{"formula": "gaseous MoCl4(OEt)", "case": "name: tetrachloro(ethoxo)molybdenum", "xc": "binary-encounter-Bethe (BEB) theory on Hartree-Fock orbitals with an ωB97M-V threshold", "remark": "not checked against measurements; its ionization threshold is unsure; Hartree-Fock's electronic state may differ from DFT's", "total cross section for ionization by electron impact at 70 eV [Å²]": 22.0, "total cross section for ionization by electron impact at 100 eV [Å²]": 21.5, "total cross section for ionization by electron impact at 200 eV [Å²]": 17.2, "total cross section for ionization by electron impact at 500 eV [Å²]": 10.1, "total cross section for ionization by electron impact at 1000 eV [Å²]": 6.14}
{"formula": "gaseous InMe2(SH)", "case": "name: dimethyl(sulfanyl)indium", "xc": "binary-encounter-Bethe (BEB) theory on Hartree-Fock orbitals with an ωB97M-V threshold", "remark": "not checked against measurements", "total cross section for ionization by electron impact at 70 eV [Å²]": 14.1, "total cross section for ionization by electron impact at 100 eV [Å²]": 13.5, "total cross section for ionization by electron impact at 200 eV [Å²]": 10.7, "total cross section for ionization by electron impact at 500 eV [Å²]": 6.29, "total cross section for ionization by electron impact at 1000 eV [Å²]": 3.84}
{"formula": "gaseous Ga(MeCp)", "case": "name: (methylcyclopentadienyl)gallium", "xc": "binary-encounter-Bethe (BEB) theory on Hartree-Fock orbitals with an ωB97M-V threshold", "remark": "not checked against measurements", "total cross section for ionization by electron impact at 70 eV [Å²]": 16.8, "total cross section for ionization by electron impact at 100 eV [Å²]": 16.2, "total cross section for ionization by electron impact at 200 eV [Å²]": 12.8, "total cross section for ionization by electron impact at 500 eV [Å²]": 7.65, "total cross section for ionization by electron impact at 1000 eV [Å²]": 4.71}
{"formula": "gaseous TeCl(NCO)", "case": "name: chloro(isocyanato)tellurium", "xc": "binary-encounter-Bethe (BEB) theory on Hartree-Fock orbitals with an ωB97M-V threshold", "remark": "not checked against measurements", "total cross section for ionization by electron impact at 70 eV [Å²]": 11.3, "total cross section for ionization by electron impact at 100 eV [Å²]": 11.0, "total cross section for ionization by electron impact at 200 eV [Å²]": 8.73, "total cross section for ionization by electron impact at 500 eV [Å²]": 5.13, "total cross section for ionization by electron impact at 1000 eV [Å²]": 3.11}
{"formula": "gaseous RhCl2(NH2)", "case": "name: amidodichlororhodium", "xc": "binary-encounter-Bethe (BEB) theory on Hartree-Fock orbitals with an ωB97M-V threshold", "remark": "not checked against measurements; Hartree-Fock's electronic state may differ from DFT's; a ground state's spin is unsure", "total cross section for ionization by electron impact at 70 eV [Å²]": 13.2, "total cross section for ionization by electron impact at 100 eV [Å²]": 13.0, "total cross section for ionization by electron impact at 200 eV [Å²]": 10.5, "total cross section for ionization by electron impact at 500 eV [Å²]": 6.27, "total cross section for ionization by electron impact at 1000 eV [Å²]": 3.83}
{"formula": "gaseous AsCl2", "case": "name: arsenic dichloride", "xc": "binary-encounter-Bethe (BEB) theory on Hartree-Fock orbitals with an ωB97M-V threshold", "remark": "not checked against measurements", "total cross section for ionization by electron impact at 70 eV [Å²]": 9.82, "total cross section for ionization by electron impact at 100 eV [Å²]": 9.29, "total cross section for ionization by electron impact at 200 eV [Å²]": 7.05, "total cross section for ionization by electron impact at 500 eV [Å²]": 3.98, "total cross section for ionization by electron impact at 1000 eV [Å²]": 2.37}
{"formula": "gaseous pyrazole", "xc": "binary-encounter-Bethe (BEB) theory on Hartree-Fock orbitals with an ωB97M-V threshold", "remark": "not checked against measurements", "total cross section for ionization by electron impact at 70 eV [Å²]": 9.74, "total cross section for ionization by electron impact at 100 eV [Å²]": 9.63, "total cross section for ionization by electron impact at 200 eV [Å²]": 7.82, "total cross section for ionization by electron impact at 500 eV [Å²]": 4.67, "total cross section for ionization by electron impact at 1000 eV [Å²]": 2.85}
{"formula": "gaseous MgEtCl", "case": "name: chloro(ethyl)magnesium", "xc": "binary-encounter-Bethe (BEB) theory on Hartree-Fock orbitals with an ωB97M-V threshold", "remark": "not checked against measurements", "total cross section for ionization by electron impact at 70 eV [Å²]": 11.8, "total cross section for ionization by electron impact at 100 eV [Å²]": 11.2, "total cross section for ionization by electron impact at 200 eV [Å²]": 8.50, "total cross section for ionization by electron impact at 500 eV [Å²]": 4.82, "total cross section for ionization by electron impact at 1000 eV [Å²]": 2.88}
{"formula": "gaseous MoCl(NH2)", "case": "name: amidochloromolybdenum", "xc": "binary-encounter-Bethe (BEB) theory on Hartree-Fock orbitals with an ωB97M-V threshold", "remark": "not checked against measurements; Hartree-Fock's electronic state may differ from DFT's", "total cross section for ionization by electron impact at 70 eV [Å²]": 10.9, "total cross section for ionization by electron impact at 100 eV [Å²]": 10.5, "total cross section for ionization by electron impact at 200 eV [Å²]": 8.33, "total cross section for ionization by electron impact at 500 eV [Å²]": 4.89, "total cross section for ionization by electron impact at 1000 eV [Å²]": 2.96}
{"formula": "gaseous ReO2Me", "case": "name: methyldioxorhenium", "xc": "binary-encounter-Bethe (BEB) theory on Hartree-Fock orbitals with an ωB97M-V threshold", "remark": "not checked against measurements; Hartree-Fock's electronic state may differ from DFT's", "total cross section for ionization by electron impact at 70 eV [Å²]": 9.48, "total cross section for ionization by electron impact at 100 eV [Å²]": 9.57, "total cross section for ionization by electron impact at 200 eV [Å²]": 8.04, "total cross section for ionization by electron impact at 500 eV [Å²]": 4.94, "total cross section for ionization by electron impact at 1000 eV [Å²]": 3.05}
{"formula": "gaseous BH2Ph", "case": "name: phenylborane", "xc": "binary-encounter-Bethe (BEB) theory on Hartree-Fock orbitals with an ωB97M-V threshold", "remark": "not checked against measurements", "total cross section for ionization by electron impact at 70 eV [Å²]": 14.8, "total cross section for ionization by electron impact at 100 eV [Å²]": 14.4, "total cross section for ionization by electron impact at 200 eV [Å²]": 11.3, "total cross section for ionization by electron impact at 500 eV [Å²]": 6.60, "total cross section for ionization by electron impact at 1000 eV [Å²]": 4.00}
{"formula": "gaseous AgCl(PMe3)", "case": "name: chloro(trimethylphosphine)silver", "xc": "binary-encounter-Bethe (BEB) theory on Hartree-Fock orbitals with an ωB97M-V threshold", "remark": "not checked against measurements; Hartree-Fock's electronic state may differ from DFT's", "total cross section for ionization by electron impact at 70 eV [Å²]": 20.1, "total cross section for ionization by electron impact at 100 eV [Å²]": 19.5, "total cross section for ionization by electron impact at 200 eV [Å²]": 15.6, "total cross section for ionization by electron impact at 500 eV [Å²]": 9.24, "total cross section for ionization by electron impact at 1000 eV [Å²]": 5.63}
{"formula": "gaseous TiI4", "case": "name: titanium tetraiodide", "xc": "binary-encounter-Bethe (BEB) theory on Hartree-Fock orbitals with an ωB97M-V threshold", "remark": "not checked against measurements; Hartree-Fock's electronic state may differ from DFT's", "total cross section for ionization by electron impact at 70 eV [Å²]": 23.0, "total cross section for ionization by electron impact at 100 eV [Å²]": 21.1, "total cross section for ionization by electron impact at 200 eV [Å²]": 15.5, "total cross section for ionization by electron impact at 500 eV [Å²]": 8.57, "total cross section for ionization by electron impact at 1000 eV [Å²]": 5.07}
{"formula": "gaseous Te(NH2)", "case": "name: amidotellurium", "xc": "binary-encounter-Bethe (BEB) theory on Hartree-Fock orbitals with an ωB97M-V threshold", "remark": "not checked against measurements", "total cross section for ionization by electron impact at 70 eV [Å²]": 7.89, "total cross section for ionization by electron impact at 100 eV [Å²]": 7.31, "total cross section for ionization by electron impact at 200 eV [Å²]": 5.44, "total cross section for ionization by electron impact at 500 eV [Å²]": 3.04, "total cross section for ionization by electron impact at 1000 eV [Å²]": 1.81}
{"formula": "gaseous InH2(NHMe)", "case": "name: dihydrido(methylamido)indium", "xc": "binary-encounter-Bethe (BEB) theory on Hartree-Fock orbitals with an ωB97M-V threshold", "remark": "not checked against measurements", "total cross section for ionization by electron impact at 70 eV [Å²]": 10.3, "total cross section for ionization by electron impact at 100 eV [Å²]": 10.0, "total cross section for ionization by electron impact at 200 eV [Å²]": 8.14, "total cross section for ionization by electron impact at 500 eV [Å²]": 4.92, "total cross section for ionization by electron impact at 1000 eV [Å²]": 3.03}
{"formula": "gaseous MoCl2(OEt)", "case": "name: dichloro(ethoxo)molybdenum", "xc": "binary-encounter-Bethe (BEB) theory on Hartree-Fock orbitals with an ωB97M-V threshold", "remark": "not checked against measurements; Hartree-Fock's electronic state may differ from DFT's", "total cross section for ionization by electron impact at 70 eV [Å²]": 16.6, "total cross section for ionization by electron impact at 100 eV [Å²]": 16.4, "total cross section for ionization by electron impact at 200 eV [Å²]": 13.2, "total cross section for ionization by electron impact at 500 eV [Å²]": 7.82, "total cross section for ionization by electron impact at 1000 eV [Å²]": 4.76}